Computed values

GeN4Sr4 [P21/c, #14] | r2SCAN | principal component of the electric field gradient at the germanium site: 4.21 ×10²¹ V/m² | asymmetry parameter of the electric field gradient at Ge: 0.58 | Ge quadrupolar coupling magnitude: 20.0 MHz | highest pure quadrupole resonance frequency of germanium: 3.24 MHz
C16H13BrO2 [P21, #4] | r2SCAN+rVV10 | principal component of the electric field gradient at the bromine site: 73.8 ×10²¹ V/m² | asymmetry parameter of the electric field gradient at Br: 0.10 | Br quadrupolar coupling magnitude: 551 MHz | highest pure quadrupole resonance frequency of bromine: 276 MHz
CeClH2S2 [P21/m, #11] | r2SCAN | principal component of the electric field gradient at the chlorine site: -3.74 ×10²¹ V/m² | asymmetry parameter of the electric field gradient at Cl: 0.58 | Cl quadrupolar coupling magnitude: 7.39 MHz | highest pure quadrupole resonance frequency of chlorine: 3.90 MHz
YFe2P2 [I4/mmm] | r2SCAN | principal component of the electric field gradient at the yttrium site: -2.54 ×10²¹ V/m² | asymmetry parameter of the electric field gradient at Y: 0.00 | principal component of the electric field gradient at the iron site: -0.75 ×10²¹ V/m² | asymmetry parameter of the electric field gradient at Fe: 0.00 | principal component of the electric field gradient at the phosphorus site: 5.47 ×10²¹ V/m² | asymmetry parameter of the electric field gradient at P: 0.00
AuDyIn [P-62m, #189] | r2SCAN | principal component of the electric field gradient at the indium site: -6.58 ×10²¹ V/m² | asymmetry parameter of the electric field gradient at In: 0.47 | In quadrupolar coupling magnitude: 123 MHz | highest pure quadrupole resonance frequency of indium: 20.1 MHz
Ga9Ni3Sc2 [C2/c, #15] | r2SCAN | principal component of the electric field gradient at the scandium site: 0.32 ×10²¹ V/m² | asymmetry parameter of the electric field gradient at Sc: 0.37 | Sc quadrupolar coupling magnitude: 1.69 MHz | highest pure quadrupole resonance frequency of scandium: 0.357 MHz
Rb2LiGaCl6 [P-3m1] | r2SCAN+rVV10 | principal component of the electric field gradient at the chlorine site: 12.0 ×10²¹ V/m² | asymmetry parameter of the electric field gradient at Cl: 0.18 | Cl quadrupolar coupling magnitude: 23.6 MHz | highest pure quadrupole resonance frequency of chlorine: 11.9 MHz
BaNiSb2 [Cmcm, #63] | r2SCAN+rVV10 | principal component of the electric field gradient at the barium site: -1.17 ×10²¹ V/m² | asymmetry parameter of the electric field gradient at Ba: 0.95 | Ba quadrupolar coupling magnitude: 6.70 MHz | highest pure quadrupole resonance frequency of barium: 3.82 MHz | principal component of the electric field gradient at the nickel site: 1.33 ×10²¹ V/m² | asymmetry parameter of the electric field gradient at Ni: 0.05
AuBa2Sn [P4/mmm, #123] | r2SCAN | principal component of the electric field gradient at the barium site: -2.85 ×10²¹ V/m² | asymmetry parameter of the electric field gradient at Ba: 0.00 | Ba quadrupolar coupling magnitude: 16.3 MHz | highest pure quadrupole resonance frequency of barium: 8.14 MHz | principal component of the electric field gradient at the tin site: -24.4 ×10²¹ V/m² | asymmetry parameter of the electric field gradient at Sn: 0.00
NbNiPd [Cmcm] | r2SCAN | principal component of the electric field gradient at the niobium site: 5.28 ×10²¹ V/m² | asymmetry parameter of the electric field gradient at Nb: 0.15 | Nb quadrupolar coupling magnitude: 40.8 MHz | highest pure quadrupole resonance frequency of niobium: 6.79 MHz | principal component of the electric field gradient at the nickel site: -1.51 ×10²¹ V/m² | asymmetry parameter of the electric field gradient at Ni: 0.32
Ba2Cm(BO3)2Cl [P21/m, #11] | r2SCAN | principal component of the electric field gradient at the chlorine site: -1.45 ×10²¹ V/m² | asymmetry parameter of the electric field gradient at Cl: 0.70 | Cl quadrupolar coupling magnitude: 2.87 MHz | highest pure quadrupole resonance frequency of chlorine: 1.55 MHz
SrV6O11 [Cc] | r2SCAN+U | principal component of the electric field gradient at the strontium site: -6.00 ×10²¹ V/m² | asymmetry parameter of the electric field gradient at Sr: 0.14 | Sr quadrupolar coupling magnitude: 44.3 MHz | highest pure quadrupole resonance frequency of strontium: 7.37 MHz
Ba3O6Te [Fm-3m, #225] | r2SCAN | principal component of the electric field gradient at the tellurium site: 0.00 ×10²¹ V/m² | principal component of the electric field gradient at the oxygen site: 8.15 ×10²¹ V/m² | asymmetry parameter of the electric field gradient at O: 0.00 | O quadrupolar coupling magnitude: 5.05 MHz | highest pure quadrupole resonance frequency of oxygen: 1.51 MHz
Ag2HfF8 [P-3m1] | r2SCAN | principal component of the electric field gradient at the silver site: 25.3 ×10²¹ V/m² | asymmetry parameter of the electric field gradient at Ag: 0.00 | principal component of the electric field gradient at the hafnium site: 22.9 ×10²¹ V/m² | asymmetry parameter of the electric field gradient at Hf: 0.00 | Hf quadrupolar coupling magnitude: 1863 MHz | highest pure quadrupole resonance frequency of hafnium: 399 MHz
GaPt4V5 [P4/mmm, #123] | r2SCAN | principal component of the electric field gradient at the gallium site: -8.31 ×10²¹ V/m² | asymmetry parameter of the electric field gradient at Ga: 0.00 | Ga quadrupolar coupling magnitude: 34.3 MHz | highest pure quadrupole resonance frequency of gallium: 17.2 MHz
CsHfNiS3 [P-1, #2] | r2SCAN | principal component of the electric field gradient at the cesium site: -10.8 ×10²¹ V/m² | asymmetry parameter of the electric field gradient at Cs: 0.48 | Cs quadrupolar coupling magnitude: 0.894 MHz | highest pure quadrupole resonance frequency of cesium: 0.187 MHz | principal component of the electric field gradient at the nickel site: 7.13 ×10²¹ V/m² | asymmetry parameter of the electric field gradient at Ni: 0.01